First-principles data

We ran DFT (PBEsol) on ZrTaV2GeSi [Pm] and found that its volume per atom is 15.3 A^3/atom.
We ran DFT (PBEsol) on MgSn2P2 [R-3m] (remark: without LO-TO splitting) and found that its highest Γ-point phonon frequency is 274 cm^-1.
When InCoF6 [R-3] is calculated with DFT (PBEsol), the spin polarization around the Fermi energy is -99.99 % and the maximum local spin moment is 3.108 Bohr magnetons.
We ran DFT (PBEsol) on Zn3Be2S4Se [I-4m2] and found that its electron effective mass m* is 0.32 mₑ.
When LiVPtZn [F-43m] is calculated with DFT (r2SCAN), the bulk modulus B_0 is 156 GPa.
We ran WC on a freestanding sheet of CdSn5O6 (under an in-plane biaxial strain of +0.8%) and found that its calculated min. direct gap is 1.608 eV.
Experimentally, unstrained Nb3In (Pm-3n) has a band gap of 0 eV (a metal, no gap). We ran hybrid DFT (HSE06) on Nb3In [Pm-3n] (-1% biaxial strain parallel to (001)) and found that its calculated electronic band gap is 0.00 eV.
We ran hybrid DFT (HSE06) on Ba2AlNbO6 [Fm-3m] (+2% biaxial strain in the (111) plane, other dimensions held) and found that its average nearest-neighbor distance is 2.174 Å, its distance from barium to the closest atom in its first coordination shell is 2.824 Å and its maximum first-shell bond length around barium is 2.866 Å.